Calculated properties

## lanthanum yttrium oxide La3YO6 (#187), neutral Y antisite on the La site (site 2 of 3), pure-element reservoirs, 30-atom supercell
GGA-PBEsol results
defect formation energy: -0.12 eV

## Sr-Ca-Zn compound Sr3CaZn2 (#123), neutral missing Sr atom (14-fold site), supercell size: 24 atoms
r²SCAN results
average outward displacement of the defect's nearest neighbors: 0.045 Å
maximum host-atom displacement: 0.473 Å

## dimagnesium silicate (#36), Au-on-Si substitution, site fraction 1/10
r²SCAN results
remark: doubtful: the cell isn't fully relaxed
net spin magnetic moment per cell: 1 μB
maximum site-projected spin moment: 0.403 μB

## TaCu2LiSeS3 (#8)
GGA-PBEsol results
mean bond length at the Se site for 4-fold coordination: 2.505 Å
mean bond length at the S site for 4-fold coordination: 2.360 Å

## cadmium zinc sulfide CdZn2S3 (#44), Ga-on-Cd substitution, site fraction 1/5
HSE results
energy of substitution: 1.55 eV

## HfSn2S6 (C2/m), sheet, 1 layer
rev-vdW-DF2 results
cleavage energy: 0.29 J m⁻²

## layered hexagonal MoMgN2, Ga-on-Mo substitution, doped with 12.5% gallium
DFT-LDA results
computed maximum bandgap in the neighbourhood of the Fermi energy: 0.370 eV
computed gap between the highest occupied and lowest unoccupied levels: 0.000 eV

## scandium nickel gallium germanide Sc2Ni4GaGe3 (#115), Zn-on-Ge substitution (4-fold site), site fraction 1/12
r²SCAN-L results
remark: doubtful: it includes the strain energy of another functional's geometry
energy of substitution: 0.45 eV